First-principles data

otherwise H-saturated 4H-SiC(0001), reaction SiH2(g) + CH3* → CH2(SiH3)* (insertion in a surface bond) at a surface Si atom, co-adsorbed H on an adjacent Si, slab supercell with 0.98 nm² surface area per side; r2SCAN+rVV10; Si-C distance at the transition state (a bond that the reaction forms): 2.29 Å; Si-H distance at the transition state (a bond that the reaction forms): 1.52 Å; C-H distance at the transition state (a bond that the reaction breaks): 1.58 Å; lower bound on the transition state's imaginary frequency: 1192 cm-1